1. Na3As-type Rb3As (P63/mmc), (0001) surface, 5.4 Å film: r²SCAN surface energy 0.2 J/m2
2. Cs5Rb6NaO12 (Pmm2): HSE06@PBE calculated band gap 3.0 eV